Calculated properties

## O vacancy near the interface of nitrided SiO2 on 4H-SiC(11-20), d = 2.6 Å from interface 1 into a-SiO$_2$, local coordination 2 × Si
TASK results
remark: one site in one model; one charge is only metastable; a charge may be bound only by the small cell; the same calculation in HSE06 missed its lab check
transition level above valence band of 4H-SiC (+1/0): -2.02 eV